DFT results

| formula | symmetry | method | result |
|---|---|---|---|
| Ga4V2O9 | P-3c1, #165 | r2SCAN+U | maximum on-site magnetic moment 1.53 μ_B; μ0M 0.00 T; E(lowest non-FM order) − E(FM) -3 meV per magnetic atom |
| PdTe4 | Pmna, #53 | r²SCAN | second-largest principal plasma energy ħω_p as a fraction of the largest 0.91; fraction of incident solar radiation absorbed by a flat surface 37 %; T_vis (daylight, 10 nm thick film) 17 %; plasmonic figure of merit −ε′/ε″ at 633 nm 0.35; R at 633 nm 65 %; reflectance difference between polarizations at 633 nm 16 points |